DFT results

At the LC-ωPBE level, a germanium dangling bond with two Si back-bonds and one Ge back-bond near the SiO$_2$/Si$_{0.5}$Ge$_{0.5}$(001) interface, Si$_{0.5}$Ge$_{0.5}$ relaxed (0.9 Å into the Si0.5Ge0.5 from interface 1, total charge 0, reaction: Ge• + H2O → Ge-OH + H) (remark: one path at one site in one model; the released atom ends up bonded, not free; the products have a lower arrangement; not checked against measurements) shows an energy of the final state relative to the neutral dangling bond alone and H2O in the gas of 0.71 eV. According to HSE06, Si dangling bond back-bonded to two Si and one O near the Al$_2$O$_3$/Si(001) interface (0.6 Å into the Si from interface 1, the upper (001) face of Si against Al2O3, total charge 0, reaction: Si• + H2O → Si-OH + H) (remark: one path at one site in one model; the released atom ends up bonded, not free; an end point may not be fully relaxed; not checked against measurements) has an energy of the final state relative to the neutral dangling bond alone and H2O in the gas of -0.43 eV.